DFT results

| crystal | symmetry | functional | DOS(E_F) [per eV per atom] |
|---|---|---|---|
| HfRuSi2 | Immm | r2SCAN | 0.32 |
| LaFe4P12 | Im-3 | r2SCAN | 0.41 |
| Ti6IrHg | Pm-3 | r2SCAN | 0.77 |
| LaScSb | P4/nmm | r²SCAN+rVV10 | 0.56 |
| CuNbSe2 | P6_3mc | r2SCAN | 0.031 |
| Fe2NiAl4 | I4/mmm | r2SCAN | 0.26 |
| Ba2Zn2Si3 | Cmcm | r2SCAN | 0.40 |
| LaCoC2 | P4_1 | r2SCAN | 0.067 |
| CaLaZn4 | Imm2 | r2SCAN | 0.76 |
| Sc4GeP2 | Cmcm | r2SCAN | 0.41 |
| Y2Ag7Al3 | P2/m | r2SCAN | 0.38 |
| Sc8GeTe4Se3 | R-3m | r2SCAN | 0.53 |
| Eu2RhSbO7 | Imma | r2SCAN | 0.60 |
| Ca5GaAl2 | I4/mcm | r2SCAN | 0.63 |
| Ba2IrIn6 | P-3m1 | r2SCAN | 0.50 |
| Lu3As2Se | P-3m1 | r2SCAN | 0.22 |
| MnNi5 | Cm | r2SCAN | 0.94 |
| Fe2Co3Ni4 | C2/m | r2SCAN | 0.60 |
| Zr3CoAl3Ge2 | P-62m | r2SCAN | 0.38 |
| Y2AgGe2 | C2/m | r2SCAN | 0.43 |
| LaPd4In6 | P-6m2 | r2SCAN | 0.37 |
| CaIn2Sb2 | P6_3/mmc | r²SCAN+rVV10 | 0.033 |
| HfGe2 | Fddd | r2SCAN | 0.32 |
| Zr2AsTe | P63/mmc | r2SCAN | 0.42 |